When a neutral missing lanthanum atom (VLa) (next to 6 La and 8 Mg) in tetragonal La$_3$Mg$_4$Sc (#123) (32-atom simulation cell) is calculated with DFT-r2SCAN, the density of states within about 0.4 eV of the Fermi level is 1.088 states/eV per atom. We ran DFT-PBEsol on the (100) surface of tetragonal europium hydride bromide (#129) (6.1-Å-thick slab) and found that its distance between the film's outermost nuclei is 4.265 Å and its shortest distance between two atoms is 2.316 Å. When the (10$\bar{1}$1) surface of rhombohedral Mo$_6$V (#166) (7.5-Å-thick slab) is calculated with DFT (LDA), the density of states within about 0.2 eV of the Fermi level is 0.896 states/eV per atom. When monoclinic CaRhZn (#12) is calculated with DFT-r2SCAN, the density of states within about 0.4 eV of the Fermi level is 0.520 states/eV per atom. We ran DFT-HSE06 on Ag substituting for Ru in RuCoCu2 (P4/mmm) (1 in 9) (remark: doubtful) and found that its net spin moment of the cell is 30.2 μB. When Fe2Co3Ni4 (C2/m) is calculated with SevenNet-l3i5 (machine-learned potential) (remark: doubtful: it relaxed to a cell whose proportions differ from the given one's by over 8%), the volume is 10.8 Å³/atom. We ran DFT-HSE06 on InAl4AsSb4 (R3m) and found that its lattice constant a is 4.346 Å, its lattice constant c is 53.34 Å, its density is 4.480 g/cm³, its mean distance to the nearest neighbour is 2.627 Å and its shortest distance between two atoms is 2.472 Å. We ran BEEF-vdW on cubic In$_2$OSc$_6$ (#225) and found that its density of states within about 0.4 eV of the Fermi level is 1.066 states/eV per atom. When the (101) surface of tetragonal Li$_4$SSe (#123) (16.7-Å-thick slab) is calculated with PET-OMat-S+D3(BJ) (machine-learned potential), the surface energy is 0.59 J/m2. We ran DFT-HSE06 on the (100) surface of tetragonal AlMgPt$_2$ (#139) (8.2-Å-thick slab) (remark: doubtful: it includes the strain energy of another functional's geometry) and found that its surface energy is 1.51 J/m2. When orthorhombic Co$_2$Sn$_3$V (#65) is calculated with rMS-RPBEl, the net magnetic moment is 0.78 μB/atom. When Cd substituting for Nb in monoclinic AlNbO4 (C2/m) (25% Cd) is calculated with DFT-r2SCAN, the net spin moment of the cell is 3 μB and the largest spin moment on one atom is 1.019 μB. When the (110) surface of cubic FeTa$_2$V (#225) (10.8-Å-thick slab) is calculated with DFT-r2SCAN, the work function is 4.67 eV. We ran rMS-RPBEl on a neutral missing platinum atom (VPt) (3-fold site) in rhombohedral platinum sesquisulfide (#166) (40-atom simulation cell) and found that its density of states within about 0.4 eV of the Fermi level is 0.232 states/eV per atom. When Sb substituting for Se (site 1 of 3) in TaW3S2Se6 (P-6m2) (1 in 18) is calculated with rev-vdW-DF2, the density of states within about 0.4 eV of the Fermi level is 0.218 states/eV per atom. We ran DFT-r2SCAN on the (10$\bar{1}$0) surface of hexagonal Au$_3$Ga$_2$Pd$_3$ (#189) (6.1-Å-thick slab) and found that its mean distance to the nearest neighbour is 2.589 Å, its distance between the film's outermost nuclei is 4.627 Å and its shortest distance between two atoms is 2.488 Å. When Al substituting for V in AlB2-type VB2 (P6/mmm) (1 in 8) is calculated with DFT-HSE06, the density of states within about 0.4 eV of the Fermi level is 0.263 states/eV per atom. We ran MEAM (force field) on hexagonal Fe$_3$Mn (#194) and found that its volume is 11.9 Å³/atom. We ran PET-MAD-S 1.6 (machine-learned potential) on BaSrAg2Sn12 (I4/mmm) and found that its highest zone-centre vibration of the computed cell is 126.2 cm⁻¹ and its energy of mixing from BaAgSn6 and SrAgSn6 in the P4/mmm structure is 0.929 meV/atom. We ran DFT (LDA) on the (110) surface of tetragonal GeHgSb$_2$ (#122) (11.2-Å-thick slab) and found that its electron affinity is 4.44 eV. We ran PBEsol+SOC on the (001) surface of tetragonal CsI$_2$Li (#129) (10.5-Å-thick slab) and found that its surface energy is 0.07 J/m2. We ran DFT-r2SCAN on phosphorus substituting for oxygen (P$_{\mathrm{O}}$) (site 1 of 3) in monoclinic BaO$_8$TiV$_2$ (#12) (substituted fraction x = 1/32) and found that its theoretical widest gap near the Fermi level is 1.191 eV and its theoretical gap between filled and empty levels is 0.000 eV. We ran PET-OMat-S (machine-learned potential) on tetragonal Ge$_2$MnSc$_2$ (#127) (remark: not the ground state) and found that its lowest optical phonon at the zone centre (negative if imaginary) is 95.14 cm⁻¹. We ran SG4 on tetragonal AgCu$_3$ (#129) (remark: doubtful: it includes the strain energy of another functional's geometry) and found that its formation energy is 0.05 eV/atom. We ran DFT-r2SCAN on the (10-11) surface of Hf3N2 (R-3c) (9.1 Å film) and found that its surface energy is 2.48 J/m2. When a neutral Te vacancy (next to 4 Ge and 2 Sn) in SnGe3SeTe3 (Cm) (48-atom cell) is calculated with DFT-HSE06 (remark: doubtful), the theoretical widest gap near the Fermi level is 0.256 eV. We ran DFT-HSE06 on orthorhombic AsRhZr (#62) and found that its bulk modulus is 197 GPa. We ran DFT (LDA) on the (100) surface of monoclinic lithium monoarsenide (#14) (10.2-Å-thick slab) and found that its surface energy is 0.34 J/m2. When tetragonal FeZn$_2$ (#139) is calculated with DFT-PBEsol, the net magnetic moment is 0.77 μB/atom. When tantalum substituting for aluminum (TaAl) in chalcopyrite silver aluminum telluride (substituted fraction x = 1/8) is calculated with DFT-PBEsol, the net spin moment of the cell is 2 μB and the largest spin moment on one atom is 1.137 μB. When antimony substituting for sulfur (SbS) in rhombohedral gallium(II) sulfide (#166) (substituted fraction x = 1/26) is calculated with r2SCAN+D3(BJ), the lattice constant a is 3.619 Å, the lattice constant c is 23.12 Å, the mean distance from the doped site to its 3 nearest neighbours is 2.555 Å and the change in volume per atom is 1.254 %. We ran DFT-HSE06 on tetragonal Au$_3$Ga$_4$MgSr$_2$ (#115) and found that its density of states within about 0.4 eV of the Fermi level is 0.408 states/eV per atom.